cyclo[C(CF3)CHC(CF3)OSiHO] adsorbed on Ir(211) by rev-vdW-DF2 -> nearest surface Ir distance from adsorbate C 2.10 Å, nearest surface Ir distance from adsorbate Si 2.35 Å, longest F-C bond length in the adsorbate 1.37 Å, largest C-C bond length inside the adsorbate 1.53 Å, r(C–O) within the adsorbate 1.39 Å, r(O–Si) within the adsorbate 1.70 Å